- NbTa$_3$O$_{10}$ (space group Pm, no. 6): PBE (remark: doubtful: it includes the strain energy of another functional's geometry) formation energy -2.84 eV per atom
- Mg$_6$Te$_5$Se (space group P31m, no. 157): PET-OMat-S (machine-learned potential) formation energy -0.94 eV per atom
- AlScGa$_2$Se$_6$ (space group R3, no. 146): r2SCAN (remark: doubtful: it includes the strain energy of another functional's geometry) formation energy -0.94 eV per atom
- SnNiLaH$_2$ (space group P6$_3$/mmc, no. 194): PBEsol (remark: doubtful: it includes the strain energy of another functional's geometry) formation energy -0.65 eV per atom
- PdPtGe$_2$ (space group Pmc2$_1$, no. 26): r2SCAN (remark: doubtful: it includes the strain energy of another functional's geometry) formation energy -0.46 eV per atom
- MoCr$_2$Ti$_3$N$_6$ (space group P-6, no. 174): PBEsol formation energy -1.05 eV per atom
- TiZnAs$_2$S$_8$ (space group C2, no. 5): r2SCAN+D3(BJ) formation energy -0.53 eV per atom
- Sn2GeSi5C4 (space group Pm): r2SCAN formation energy 0.66 eV per atom
- ilmenite-type MgGeO$_3$ (space group R-3, no. 148): r2SCAN (remark: doubtful: it includes the strain energy of another functional's geometry) formation energy -2.34 eV per atom; vs experiment: MgGeO3 (phase not stated): formation enthalpy -1208.3 kJ/mol (298 K)
- MoWSe$_4$ (space group Pmma, no. 51): LDA (remark: doubtful: it includes the strain energy of another functional's geometry) formation energy -0.66 eV per atom
- VNbTi$_2$O$_8$ (space group Immm, no. 71): PBE formation energy -2.78 eV per atom
- Ga$_5$InP$_3$SbAs$_2$ (space group Pm, no. 6): MS2 (remark: doubtful: it includes the strain energy of another functional's geometry) formation energy -0.28 eV per atom
- HfTiMo2Si4 (space group C2/m): r2SCAN formation energy -0.39 eV per atom
- GaAl$_5$As$_4$Sb$_2$ (space group Cm, no. 8): r2SCAN formation energy -0.47 eV per atom
- Bi$_2$AlGa (space group P3m1, no. 156): r2SCAN formation energy 0.00 eV per atom
- Cu$_6$Co$_6$Zr$_2$P$_7$ (space group Pm, no. 6): PET-OMat-S (machine-learned potential) formation energy -0.49 eV per atom